{"compound": "MnC2O4·2H2O", "space_group": "C2/c", "system": "(001) surface, ending in 2 O over CH2", "method": "r2SCAN+U+rVV10", "magnetic moment within the atomic spheres of the uppermost Mn atoms [μ_B]": 4.21}
{"compound": "BaSc2Si3O10", "space_group": "P21/m", "system": "O vacancy, site 4f at 0.46 0.14 0.17", "method": "HSE06", "remark": "further charges may be stable", "E(+2/0) - E_VBM [eV]": 3.79, "E_CBM - E(+2/0) [eV]": 3.05}